With r²SCAN+rVV10 shifted to the HSE06 gap, we obtain for MgTe (space group Pmmn) a threshold energy for direct absorption of 1 per micrometer of 3.38 eV, a calculated offset of the absorption onset above the band gap of 0.14 eV, a threshold energy for direct absorption of 10 per micrometer of 4.04 eV, a direct contribution to the absorption coefficient at 589 nm of 0.00 per μm and an ideal PCE at 0.5 μm absorber thickness (direct transitions only) of 2.0 %. Calculations on C9H8N2S5 (space group P-1, triclinic) with r²SCAN+rVV10 shifted to the HSE06 gap yield a threshold energy for direct absorption of 1 per micrometer of 2.94 eV, a calculated offset of the absorption onset above the band gap of 0.12 eV, a threshold energy for direct absorption of 10 per micrometer of 3.14 eV, a direct contribution to the absorption coefficient at 589 nm of 0.00 per μm and an ideal PCE at 0.5 μm absorber thickness (direct transitions only) of 5.3 %.